1. Sr2SbVO6 (Pm): PBE mean bond length at the Sr site for 7-fold coordination 2.614 Å